* Mo4S6SeTe [Pm], +0.75% shear strain between [010] and [001]: PET-MAD-S 1.6+D3(BJ) (machine-learned potential) E_strained − E_unstrained 0.076 meV per atom, shear stress 0.128 GPa
* GeSi3 [Pmn21, no. 31], +3% biaxial strain in the (010) plane, other dimensions held: PBEsol E_strained − E_unstrained 23.54 meV per atom, avg. in-plane stress (+ = tension) 5.777 GPa